DFT results

PBE+D3(BJ) run on LaYI6 (R3) finished: static dielectric constant κ = 7.5
PBEsol run on Sc3InAlGaN6 (Cm) (remark: doubtful) finished: static dielectric constant κ = 44.3